DFT results

hexagonal InBi in P6_3/mmc | DFT (LDA) (remark: doubtful: it includes the strain energy of another functional's geometry) | energy relative to the F-43m structure 15.82 meV/atom